formula	space group	functional	result
SrCa3Zn2N2As2	Pm	TASK	calculated lowest direct band-gap energy E_dir 2.211 eV
CoIrF6	R-3	DFT (PBEsol)	cell volume per atom 12.2 Å3/atom